Calculated properties

formula  system  method  remark  Zn 2p3/2 CLS relative to the substrate component [eV]  initial-state contribution to the Zn 2p3/2 core-level shift relative to the substrate peak [eV]
hydroxyl-terminated wurtzite ZnO(0001) with bridging OH at a surface density of 5.6 nm⁻²  surface Zn atom (bonded to 4 O; 1.4 Å below the adsorbate-free surface's top heavy atom) beside intact adsorbed ZnEt2, coverage 0.92 per nm²  r²SCAN ΔSCF on r²SCAN+rVV10 geometries  its lab check passed, but had no case like this; the slab has an unscreened polarization field; the slab's own field lowers the top's lines by roughly 0.2 eV against the substrate's; at best metastable, as a reacted form is lower; a bond of the surface opens  0.47  0.33